Formula & Symmetry & Functional & Energy of mixing from Sn3Ge2 and Sn3Si2 in the Cm structure [meV/atom] \\
\hline
Sn₁₂Si₇Ge & Pm & r2SCAN meta-GGA & 3.063 \\